{"formula": "Ag₂GaSbTe₄", "sg": "Fmm2, no. 42", "xc": "r²SCAN+rVV10", "nearest neighbours (Ga–Te) [Å]": 2.59, "nearest neighbours (Ag–Te) [Å]": 2.78, "nearest neighbours (Sb–Te) [Å]": 2.89}